Computed values

compound & symmetry & case & functional & remark & result \\
\hline
GeP4S7 & P-3m1 & - & HSE06 & doubtful: it includes the strain energy of another functional's geometry & E$_f$ 0.17 eV/atom \\
orthorhombic Bi$_2$TeO$_6$ & Cmce & - & r2SCAN & - & theoretical bandgap 2.00 eV \\
La2PdCuSi4 & Amm2 & - & LDA & - & electronic density of states near the Fermi level (within about 0.2 eV) 0.319 states/eV per atom \\
trigonal Ni$_5$Ag$_3$In$_4$ & P3m1 & under uniaxial strain of +1.5% in the [11$\bar{2}$0] direction & PBEsol & - & electronic density of states near the Fermi level (within about 0.4 eV) 0.605 states/eV per atom; tension-positive uniaxial stress 0.211 GPa \\